{"compound": "Pt4GeSi", "space_group": "P-6m2", "method": "r²SCAN+rVV10", "DOS near E_F (about ±0.2 eV) [states/eV per atom]": 0.424}
{"compound": "Sn2Zn3Ni3", "space_group": "Pmm2", "system": "+2% uniaxial strain along [001]", "method": "PBE", "DOS near E_F (about ±0.2 eV) [states/eV per atom]": 0.448, "ΔE vs. the undeformed cell [meV atom⁻¹]": 0.398, "tension-positive uniaxial stress [GPa]": 0.473}
{"compound": "simple cubic Sb", "method": "PBE+D3(BJ)", "remark": "doubtful", "DOS near E_F (about ±0.2 eV) [states/eV per atom]": 0.496}
{"compound": "Pd2CaAs2", "space_group": "I4/mmm", "method": "WC", "DOS near E_F (about ±0.2 eV) [states/eV per atom]": 0.380}
{"compound": "ReSSe", "space_group": "R3m", "method": "rev-vdW-DF2", "DOS near E_F (about ±0.2 eV) [states/eV per atom]": 0.739, "mean magnitude of the group velocity on the Fermi surface [10⁵ m/s]": 3.289, "Voigt–Reuss–Hill shear modulus [GPa]": 27.30, "Hill-averaged Young's modulus [GPa]": 69.31, "C11 [GPa]": 138.2, "C12 [GPa]": 11.41}
{"compound": "MnNb2B2", "space_group": "P4/mbm", "system": "no spin", "method": "PBE", "DOS near E_F (about ±0.2 eV) [states/eV per atom]": 0.623}
{"compound": "ZnNi", "space_group": "P4/mmm", "system": "on the lattice of PdZn", "method": "r²SCAN", "DOS near E_F (about ±0.2 eV) [states/eV per atom]": 0.338, "mean magnitude of the group velocity on the Fermi surface [10⁵ m/s]": 7.068, "maximum local spin moment [μ_B]": 0.000}
{"compound": "NbSi4C3Ge2", "space_group": "P3m1", "method": "PBEsol", "DOS near E_F (about ±0.2 eV) [states/eV per atom]": 0.389}
{"compound": "GaInSe3", "space_group": "R3c", "system": "on the lattice of InGaS3", "method": "PBEsol", "remark": "doubtful", "DOS near E_F (about ±0.2 eV) [states/eV per atom]": 0.011}
{"compound": "Mn3Sb", "space_group": "Pm-3m", "method": "PBEsol", "remark": "doubtful", "DOS near E_F (about ±0.2 eV) [states/eV per atom]": 0.387, "mean magnitude of the group velocity on the Fermi surface [10⁵ m/s]": 2.312, "spin polarisation of the electronic states near the Fermi level [%]": -9.36}
{"compound": "AuTe2I", "space_group": "Pmma", "system": "-3% biaxial strain in the (010) plane", "method": "SCAN", "remark": "doubtful", "DOS near E_F (about ±0.2 eV) [states/eV per atom]": 0.100}
{"compound": "MoWGeSi3", "space_group": "Amm2", "system": "-2.25% uniaxial strain along [010]", "method": "optB88-vdW", "remark": "doubtful", "DOS near E_F (about ±0.2 eV) [states/eV per atom]": 0.126}
{"compound": "TaScLi2", "space_group": "Pmm2", "system": "+0.75% uniaxial strain along [100]", "method": "LDA", "remark": "doubtful: the average over energy may be far from the value at the Fermi level itself, and can even change the other way", "DOS near E_F (about ±0.2 eV) [states/eV per atom]": 0.743}
{"compound": "TiHf4CN4", "space_group": "R3m", "system": "-4.5% biaxial strain in the (10-10) plane", "method": "PBE", "DOS near E_F (about ±0.2 eV) [states/eV per atom]": 0.252, "ΔE vs. the undeformed cell [meV atom⁻¹]": 81.33, "mean in-plane stress (negative in compression) [GPa]": -26.90}
{"compound": "PbBaSO6", "space_group": "F-43m", "method": "PBE", "DOS near E_F (about ±0.2 eV) [states/eV per atom]": 1.321, "Voigt–Reuss–Hill shear modulus [GPa]": 26.16, "Hill-averaged Young's modulus [GPa]": 71.14, "C11 [GPa]": 150.7, "C12 [GPa]": 51.23, "C44 [GPa]": 16.51}
{"compound": "epsilon-Ti2N", "space_group": "P42/mnm", "system": "-2.4% biaxial strain in the (001) plane", "method": "r²SCAN", "DOS near E_F (about ±0.2 eV) [states/eV per atom]": 0.456, "ΔE vs. the undeformed cell [meV atom⁻¹]": 22.52, "mean in-plane stress (negative in compression) [GPa]": -12.36}
{"compound": "VTi4CN4", "space_group": "Immm", "system": "-1.6% biaxial strain in the (001) plane", "method": "PBEsol", "DOS near E_F (about ±0.2 eV) [states/eV per atom]": 0.422, "ΔE vs. the undeformed cell [meV atom⁻¹]": 9.918, "mean in-plane stress (negative in compression) [GPa]": -10.85}
{"compound": "1T-PdTe2", "system": "+1% biaxial strain in the (0001) plane", "method": "r²SCAN", "DOS near E_F (about ±0.2 eV) [states/eV per atom]": 0.480}
{"compound": "CoRu", "space_group": "P3m1", "method": "PBEsol", "DOS near E_F (about ±0.2 eV) [states/eV per atom]": 1.021, "spin polarisation of the electronic states near the Fermi level [%]": -11.10, "maximum local spin moment [μ_B]": 1.392}
{"compound": "HfV2Si6", "space_group": "C222", "method": "PBEsol", "DOS near E_F (about ±0.2 eV) [states/eV per atom]": 0.310}
{"compound": "NbHfCN", "space_group": "R3m", "system": "+3% uniaxial strain along [1-100]", "method": "TPSS", "DOS near E_F (about ±0.2 eV) [states/eV per atom]": 0.341, "mean magnitude of the group velocity on the Fermi surface [10⁵ m/s]": 6.537}
{"compound": "delta-WN", "space_group": "P-6m2", "method": "PBEsol+SOC", "DOS near E_F (about ±0.2 eV) [states/eV per atom]": 0.513, "mean magnitude of the group velocity on the Fermi surface [10⁵ m/s]": 6.793}
{"compound": "Ga2TlSb3", "space_group": "I-4m2", "method": "PBE", "DOS near E_F (about ±0.2 eV) [states/eV per atom]": 0.061}
{"compound": "Cu3FeSi4", "space_group": "R3", "system": "at 7.5 GPa", "method": "PBEsol", "DOS near E_F (about ±0.2 eV) [states/eV per atom]": 0.411}